Simulation summary

Ca₂Mg₂GeSi (space group P4mm, no. 99) | an independent-particle absorption spectrum (r2SCAN, shifted to G0W0's gap) (remark: on G0W0's gap) | birefringence (λ = 1064 nm) 0.101 | index of refraction n for 1064 nm light 3.91
KReP2 (space group P63/mmc) | an independent-particle absorption spectrum (r2SCAN+rVV10, shifted to G0W0's gap) | birefringence (λ = 1064 nm) 1.873 | index of refraction n for 1064 nm light 4.33 | calculated absorption onset relative to the band gap 0.09 eV